A sheet of CrI2 (Cmc21) (1 layer) was studied in PBE+U, where its magnetic moment equals 1.3 μB per atom.

Within r2SCAN meta-GGA, the (0 0 1) surface of MnAu2 (I4/mmm) (8.7 Å film) is found to have a magnetic moment of 1.5 μB per atom.